Simulation summary

| formula | system | functional | normal stress at 0% elongation [GPa] | normal stress at 3% elongation [GPa] | normal stress at 6% elongation [GPa] | normal stress at 9% elongation [GPa] | normal stress at 12% elongation [GPa] | normal stress at 12.75% elongation [GPa] |
|---|---|---|---|---|---|---|---|---|
| perfect crystal of hcp Ru | smallest cell, too small to slip, elongated along the normal to (10$\bar{1}$5) at 0 K without lateral cell relaxation or shear, tensile stress counted positive | PBEsol | -0.5 | 17.9 | 31.9 | 41.8 | 46.5 | 45.2 |